Calculated properties

[DFT (r2SCAN)] LaYAg2 (space group Fm-3m, cubic), (1 1 0) facet, 13.0 Å film: mean nearest-neighbour distance = 3.109 Å, distance between the top and bottom atomic planes of the slab = 10.92 Å, shortest nearest-neighbor distance = 3.058 Å